At the r2SCAN level, La$_4$NiCu$_3$ (#25) shows an electron occupation of the 5d subshell per lanthanum atom of 2.4, a normalized first moment of the occupied La 5d projected density of states about E$_F$ of -1.72 eV, an electron occupation of the 4f subshell per lanthanum atom of 0.2, a normalized first moment of the occupied La 4f projected density of states about E$_F$ of -1.53 eV, an electron occupation of the 3d subshell per nickel atom of 8.9 and a normalized first moment of the occupied Ni 3d projected density of states about E$_F$ of -1.73 eV.
At the r2SCAN level, Ca2Rh5Sn4 (Fmmm) shows an electron occupation of the 4d subshell per rhodium atom of 8.6, a normalized first moment of the occupied Rh 4d projected density of states about E$_F$ of -2.29 eV, an electron occupation of the 5s subshell per tin atom of 1.4, a normalized first moment of the occupied Sn 5s projected density of states about E$_F$ of -7.98 eV, an electron occupation of the 5p subshell per tin atom of 2.7 and a normalized first moment of the occupied Sn 5p projected density of states about E$_F$ of -3.33 eV.